PBEsol ΔSCF on r2SCAN+rVV10 geometries gives a surface Hf atom (bonded to 6 O, and to O of the adsorbate; 1.6 Å below the adsorbate-free surface's top heavy atom) beside reacted W(CO)6 (turned into C6H2NO6W (with NH2 from the slab, on Hf)) on aminated monoclinic HfO2(001) (bridging NH2: 3.8 nm⁻², bridging OH: 3.8 nm⁻²) (coverage 0.95 per nm²) (remark: its lab check passed, but had no case like this; the surface is metastable, as it has a lower form; other products may be lower; less sure for a transition metal in a compound) a binding energy offset of the hafnium 4f7/2 photoemission peak from the substrate's own peak of 0.02 eV.